Computed values

Q: What does DFT (r2SCAN) give for Ba2CrS4 (Cmcm)?
A: The D_calc is 3.60 g/cm^3 and the cohesive energy Ec is 4.41 eV per atom.

Q: What does DFT (r2SCAN) give for KMgP (P6_3/mmc) (no spin)?
A: The D_calc is 1.90 g/cm^3 and the cohesive energy Ec is 2.65 eV per atom.

Q: What does DFT (PBE) give for AuGePdTb (Pna2_1)?
A: The D_calc is 11.37 g/cm^3, the energy above the lowest-energy combination of other phases is 63 meV/atom and the D(EF) is 0.40 per eV per atom.

Q: What does DFT (r2SCAN) give for MoO4Tl2 (C2)?
A: The D_calc is 6.91 g/cm^3 and the cohesive energy Ec is 4.70 eV per atom.